Calculated properties

Formula & Space group & Case & Theory & Remark & Result \\
\hline
amorphous 2:1:2 indium-gallium-zinc oxide & - & O atom (bonded to 2 In and 1 Zn at 1.92 to 2.07 Å), defect-free, quenched sample 7 & LAK on r2SCAN geometries & such values missed their lab check; a learned potential made the glass & ¹⁷O C_Q 5.07 MHz \\
amorphous TiO2 & - & reaction Ti-O + HBr → Ti-Br + H-O of one molecule with one Ti-O bond, at one 1.74 Å bond picked as typical, with the attacked Ti bonded to 6 O, and the leaving O to 2 Ti at an angle of 165° to the bond & r2SCAN+rVV10 & this method missed its lab check on reaction energies; a learned potential made the glass; other bonds change too; the search is unsure in glasses with a metal; the molecule splits at another bond first; the attacked bond doesn't fully break & energy of reaction from the separated gas molecule and glass, negative when energetically favored 1.62 eV \\
amorphous In-Zn oxide (In:Zn = 1:1) & - & mean spectrum of 8 random O atoms, defect-free, quenched sample 5, 1 eV broadening, energy scale calibrated to ZnO's measured peak & r2SCAN with a full core hole & not checked against measurements; a learned potential made the glass & σ$_{peak}$ (O K-edge absorption, 1st of 2 peaks) 0.96 Mb; O K-edge absorption cross section at the 2nd of 2 peaks 0.73 Mb \\
isolated Co(ads) on biaxially strained Pt(111) (ε = −1.5%, compressive) & - & - & r2SCAN+rVV10 & not checked against measurements & lowest hopping diffusion barrier 0.182 eV \\
silicon-rich hydrogenated amorphous silicon nitride (SiN:H) with 13% H (modelled as Si52N56H16) & - & one HF molecule & PBE0-D3(BJ) on r2SCAN+rVV10 geometries & not checked against measurements; the glass is a bond-switching model; for the intact gas, which may also react with the glass & insertion energy at the most favorable site (from the gas phase, negative when bound, median across 5 cells) -0.54 eV \\
reaction in which Br$_{2}$ in water oxidizes the gallium–antimony bond of the GaSb model cluster Ga(OH)$_{2}$(H$_{2}$O)-SbH$_{2}$ & - & 3 further explicit waters, etchant at 1 mol/L, multistep oxidation & PBE0-D3(BJ)/SMD//B3LYP-D4 & this method missed its lab check; includes the metal's uptake of water; the metal may hold too few waters & Gibbs energy of the first intermediate relative to the separated reactants, with the bond whole and no new group other than water on the metal after the oxidant has split, 25 °C -178.6 kJ/mol; Gibbs energy of the second intermediate relative to the separated reactants, with the bond intact and no new group other than water on the metal after the oxidant has split, 25 °C -214.7 kJ/mol; relative free energy of the product complex (PC) at 25 °C, with the sum of the isolated reactants set to zero -269.8 kJ/mol \\
V_N–2H complex near the Si$_{3}$N$_{4}$/Si(001) interface & - & 2.1 Å into the amorphous Si3N4 from interface 1 & r²SCAN & one site in one model; not checked against measurements & passivation energy gain relative to 2 free H atoms (positive = bound), for charge 0 both with and without the added atoms 5.70 eV \\
IrSi (iridium monosilicide) & Pnma, #62 & Sn diffusion by exchange with a vacancy, on Si's site, paired with a vacancy of Si, axes b < a < c & PBEsol on r2SCAN geometries & not checked against measurements; an upper bound; activation energies built on it missed their lab check & E$_{m}$ along [010] 1.57 eV; upper bound on the 3D migration barrier 2.88 eV; highest saddle-point energy for solute jumps, relative to the most stable solute–vacancy pair 0.92 eV \\
1.9 I/nm² adsorbed on the initially bare 4H-SiC (11$\bar{2}$0) surface & - & reaction I(g) → I(surface), 1.07 nm² cell & r2SCAN+rVV10 & this method missed its lab check on metals & mean reaction energy between zero coverage and this coverage -2.62 eV \\
cassiterite (tin dioxide) & - & Zn–Ta defect pair (Zn$_{\mathrm{Sn}}$–Ta$_{\mathrm{Sn}}$), charge 0, spin 1/2, about Cs symmetry, nucleus: Zn with 5 O at 2.01 to 2.27 Å, part of the defect, 2.27 Å from the atom with the most spin & DD-PBE0 on HSE06 geometries & - & C$_{Q}$(⁶⁷Zn) 19.0 MHz; integrated spin magnetization in the atom's Voronoi volume -0.004 electrons \\
amorphous In-Zn oxide (In:Zn = 2:1) & - & In atom (neighbours O at 2.12, 2.13, 2.13 and 2.16 Å; H at 1.78 Å; nearest metal Zn at 3.03 Å; 1.78 Å from the defect) at an O vacancy holding one H (charge -1; as H on metal; the missing O was bonded to 3 In; nearest metals In at 1.9 Å, In at 2.0 Å, In at 2.7 Å, Zn at 3.0 Å and Zn at 3.1 Å) & HSE06 on r2SCAN geometries & such values missed their lab check, which had only other elements; a learned potential made the glass; it may ionize in a larger cell; metals trap two of the electrons, and in HSE06 such forms are almost never as stable as charge +1 & ¹¹⁵In NMR quadrupolar coupling parameter C_Q -163 MHz; asymmetry parameter η of the electric field gradient tensor 0.67 \\
SiCH3* → CH3* + Si* on Al/Cu-terminated θ-CuAl2(101) & - & - & rev-vdW-DF2 & - & TS C···Si distance (bond cleavage) 2.39 Å; magnitude of the imaginary frequency at the transition state in the rigid-slab approximation 248 cm^-1; transition-state net Bader charge of the adsorbate -1.53 e; ZPE difference between transition state and initial state -0.04 eV \\
a-GaZnO (Ga:Zn = 2:1) & - & O atom (bonded to 3 Ga; 2.97 Å from the defect) at an O vacancy (charge +2; the missing O was bonded to 2 Ga and 1 Zn; nearest metals Ga at 2.0 Å, Ga at 2.3 Å, Zn at 2.5 Å, Ga at 3.1 Å and Ga at 3.4 Å) & LAK on r2SCAN geometries & such values missed their lab check; a learned potential made the glass; includes a lasting rearrangement of the glass & ¹⁷O C_Q 5.54 MHz \\
reaction Ru(acac)3* → Ru(acac)2* + acac* on Al-terminated RuAl(100) precovered with 1.9 CH3CH(CH2)CH3 per nm² & - & 1.61 nm² cell, acac: acetylacetonate & rev-vdW-DF2 & this method missed its lab check on clean surfaces' barriers; a lower path may have been missed; no saddle, and the path may rise further & top of the proposed energy profile, referenced to the adsorbed reactant 0.88 eV \\
SiH$_{3}$N(CH$_{3}$)$_{2}$ adsorbate on the NiSi(111) slab with mixed Ni–Si termination and a pre-existing Ni adlayer of 7.8 atoms/nm² & - & 1.16 nm² cell & rev-vdW-DF2 & this method missed its lab check on clean surfaces; an adsorbed state may be short-lived; it may split as it lands & binding energy to the surface (negative if bound) -2.35 eV \\
bare Mo(110) & - & N atom (in C10H24N3W; bonded to C and W, and to 2 Mo of the surface) of reacted W(NtBu)2(NMe2)2 (split into C10H24N3W (on Mo) and C2H6N (on Mo)), coverage 0.65 per nm² & r2SCAN ΔSCF on r2SCAN+rVV10 geometries & not checked against measurements; other products may be lower & core-level N 1s binding-energy shift (relative to N bonded to C and W in gaseous W(NtBu)2(NMe2)2, after adding the adsorbate-free surface's work function) 0.21 eV; initial-state part of the N 1s shift (relative to N bonded to C and W in gaseous W(NtBu)2(NMe2)2, after adding the adsorbate-free surface's work function) 2.32 eV; final-state (screening) part of the N 1s shift (relative to N bonded to C and W in gaseous W(NtBu)2(NMe2)2, after adding the adsorbate-free surface's work function) -2.11 eV \\